First-principles data

glassy phosphosilicate network of composition Si32P4O74 with 0.125 P atoms per Si, one H2O molecule, at the bottleneck of one simulation cell, within a ring of 8 Si and 8 O, centered 1.46 Å from the nearest atom of the unperturbed glass, shortest contact H···O 1.56 Å / transition-state theory on r2SCAN+rVV10 (remark: not checked against measurements; the glass is a bond-switching model; may hold only below about 10^4 Pa; a lower path may be missing; uncertain by an order of magnitude or more; a real film may be far more permeable) / log10 of the permeability in mol/(m s Pa) (that cell's, dilute gas, 25 °C) -20.0
densified form of amorphous SiO2, one Xe atom / transition-state theory on r2SCAN+rVV10 (remark: not checked against measurements; the glass is a bond-switching model; uncertain by an order of magnitude or more; a real film may be far more permeable) / log10 of the permeability in mol/(m s Pa) (dilute gas, 25 °C, median over 5 cells) -90.8 / log10 of the permeability in mol/(m s Pa) (dilute gas, 200 °C, median over 5 cells) -62.6 / log10 of the permeability in mol/(m s Pa) (dilute gas, 400 °C, median over 5 cells) -48.4 / log10 of the permeability in mol/(m s Pa) (dilute gas, 900 °C, median over 5 cells) -33.9